N2H4* + F* → NH2NH* + HF* on Mo(110) by optB88-vdW//rev-vdW-DF2 (remark: the same calculation in rev-vdW-DF2 missed its lab check; a lower minimum lies just before the saddle) -> E_a relative to separately adsorbed reactants 0.81 eV